First-principles data

Q: What does GLLB-SC give for PbGeBi$_{2}$Te$_{5}$ (P1)?
A: The m$_{h}$* (harmonic average over directions) is 0.209 m_e.

Q: What does r2SCAN+rVV10 give for a (001)-oriented β-Bi$_{2}$O$_{3}$ surface (8.3 Å thick)?
A: The calculated energy gap is 2.1 eV.
As measured, bulk Bi2O3 (β, P-421c) has a band gap of 2.58 eV (indirect).

Q: What does PBEsol give for P substituting for Si (site 5 of 9) in Ge7Si9 (Pm) (1 in 18) (remark: doubtful)?
A: The substitution energy E$_{sub}$ is 0.2 eV.

Task: estimate the RPBE result for Cd5ZnSSe5 (Cm).
Answer: formation energy from the elements -0.6 eV/atom

Task: estimate the r2SCAN result for a neutral Si-on-Ge antisite defect (SiGe) in Ge$_{2}$SiN$_{4}$ (I$\bar{4}$2d) (28-atom host supercell).
Answer: average outward relaxation of the first-neighbor shell around the defect -0.092 Å and largest atomic shift in the host crystal 0.095 Å

Task: estimate the r2SCAN+SOC result for a Ga-for-Al substitution (GaAl) in AlTaTiC (P$\bar{3}$m1) (1 out of 8).
Answer: DOS near E$_{F}$ (about ±0.4 eV) 0.299 states/eV per atom

Task: estimate the r2SCAN+D3(BJ)-ATM result for antifluorite K$_{2}$O.
Answer: formation energy from the elements -1.2 eV/atom
As measured, it has a formation enthalpy of -361 kJ/mol (298 K).

Q: What does r2SCAN give for the (10-11) surface of CaZn2Sb2 (P-3m1) (6.9 Å film) (remark: doubtful: it includes the strain energy of another functional's geometry)?
A: The γ$_{surf}$ is 0.4 J/m^2.

Task: estimate the PBE result for a (110)-oriented fcc Ru surface (6.7 Å thick).
Answer: γ$_{surf}$ 2.8 J/m^2

Q: What does PBE give for a Si-for-Ga substitution (SiGa) in GaTe (P$\bar{3}$m1) (1 out of 18)?
A: The substitution energy E$_{sub}$ is 1.0 eV.

Task: estimate the AM05 result for SnPt$_{3}$PdTi$_{4}$Si$_{3}$ (R3m).
Answer: electron effective mass 0.59 m_e

Q: What does PBEsol give for ScLaY$_{2}$Si$_{4}$O$_{14}$ (C2) (remark: doubtful: it includes the strain energy of another functional's geometry)?
A: The YScSi$_{2}$O$_{7}$–YLaSi$_{2}$O$_{7}$ mixing energy (C2 endmembers as reference) is 21.41 meV/atom.